First-principles data

α-cristobalite SiO2(101) with 4.9 F per nm², etch step (*O)3SiF + H(g) → (*O)2SiF• + *OH (H• breaking the Si-O back bond, from the O side), 1.63 nm² cell / RPBE//r2SCAN+rVV10 (remark: not checked against measurements) / reactant adsorption energy (negative if bound): 0.08 eV / energy of reaction (infinitely separated reactants to product): 0.95 eV / reaction energy E_rxn of product formation at the best site located, referenced to infinitely separated reactants: 0.62 eV